crystal	system	theory	remark	result
Ta substituting for Al at the Σ5 (210)[001] symmetric tilt grain boundary in L1_2-Al3Sc	substitutional at an Al site 2.9 Å from the GB plane, one solute per 1.12 nm²	r2SCAN	not checked against measurements	segregation energy from a substitutional site in bulk Al3Sc (negative if bound) -0.58 eV
Si substituting for Sc at the coincidence interface of Al3Sc(111) with N-terminated TiN(111)	one solute atom per 0.87 nm², matched at 1:4 surface cells, rotated by 0°, TiN strained by -3.4% and -3.4%	PBEsol	not checked against measurements; an idealized interface, with no sites tried inside the TiN	segregation energy from a substitutional site in bulk Al3Sc (negative if bound) (most stable site) -0.71 eV
P substituting for Al at the coincidence interface of Al3Sc(111) with Ta-terminated WC-type TaN(0001)	one solute atom per 0.87 nm², matched at 1:4 surface cells, rotated by 0°, TaN strained by -1.6% and -1.6%	r2SCAN	not checked against measurements; an idealized interface, with no sites tried inside the TaN	segregation energy from a substitutional site in bulk Al3Sc (negative if bound) (most stable site) -0.44 eV